First-principles data

tetragonal In<sub>2</sub>AcPbBa<sub>4</sub>O<sub>10</sub> (space group P4/mmm) by PBEsol -> E<sub>f</sub> -2.25 eV per atom
rhombohedral In<sub>26</sub>AgAs<sub>26</sub>I (space group R3m) by PBEsol -> mass per unit volume 5.59 g/cc, formation energy with respect to competing phases 22 meV per atom, electronic DOS g(E<sub>F</sub>) 0.01 per eV per atom
tetragonal SnMgNaKSe<sub>4</sub> (space group P422) by r²SCAN+rVV10 -> theoretical E<sub>gap</sub> 1.66 eV
TiCoCu2 (space group Pmmn), (001) surface by r²SCAN -> surface energy per unit area 2.05 J m⁻²
orthorhombic sodium yttrium orthosilicate (space group Pnma), (001)-oriented surface by r²SCAN -> ionization energy 5.72 eV
Mg7Al2W4Mo4N18H2 (space group P-3m1) by r²SCAN+rVV10 -> magnetic moment 0.00 μ_B/atom
orthorhombic In<sub>6</sub>CuRh<sub>5</sub> (space group Pmmn), (001)-oriented surface by r²SCAN+rVV10 -> vacuum work function 4.65 eV
Cd2GeSiAs4 (space group I-4) by HSE06 -> theoretical E<sub>g</sub>^dir 1.01 eV, theoretical band gap including spin-orbit coupling 0.96 eV
Li2CdGeO4 (space group Pmn21) by HISS -> theoretical electronic band gap at the HISS level 5.11 eV, theoretical E<sub>g</sub>^dir − E<sub>g</sub> (HISS) 0.16 eV
monoclinic BeZnPN<sub>3</sub> (space group Cc) by r²SCAN -> V/N 9.0 Å³ per atom
Ag2MgSn3Se2S6 (space group R-3m) by r²SCAN -> E<sub>f</sub> -0.60 eV per atom
cubic double perovskite strontium aluminum tantalate by r²SCAN -> Fröhlich α<sub>e</sub> 2.88, binding energy of the large electron polaron 225.2 meV, m<sub>p</sub>* (large electron polaron) 1.857 m0, Fröhlich coupling constant for holes 3.62, hole Fröhlich polaron binding energy E<sub>pol</sub> 286.5 meV, Fröhlich polaron mass for holes 4.118 m0